HfO2 [No. 29], defect pair of a substitutional F impurity at the O site and a substitutional Mg impurity at the Hf site, global-minimum configuration found for each charge state by DFT (r2SCAN) (remark: not checked against measurements) → relaxation volume at charge -1, Fermi level at the top of the valence band 0.8 Å^3, relaxation volume (charge state -1, electron reservoir at the CBM) -1.0 Å^3, rate of change of the formation energy with equibiaxial tensile strain in (001), charge -1, Fermi level at the top of the valence band 19 meV/%, formation energy change per unit tensile strain under [100] uniaxial stress, q = -1, EF at the valence band maximum 19 meV/%